Simulation summary

[RPBE at r2SCAN's lattice] hexagonal lanthanum sesquioxide [#164], complex formed by a N atom occupying an O lattice site and a missing La atom (N_O–V_La), charge +1, at a 4-fold site of O, C1 symmetry, local vibrational mode: the highest of 3 (remark: its lab check passed, but had no case like this): harmonic wavenumber = 1017 cm-1
[rev-vdW-DF2] reaction Cu(hfac)2(g) + 5/2 [AlH(CH3)2]3(g) → CuAl(s) + Al(hfac)(CH3)2(g) + 11/2 AlH2(CH3)(g) + 7/2 CH3CCH(g) + 2 CO(g) + 6 HF(g), hfac: hexafluoroacetylacetonate (remark: this method missed its lab check, putting depositions too far uphill): electronic reaction energy = 12.39 eV, reaction free energy with each gas at 1 bar (200 °C) = 0.60 eV, reaction free energy with each gas at 1 bar (300 °C) = -1.59 eV, reaction free energy with each gas at 1 bar (400 °C) = -3.74 eV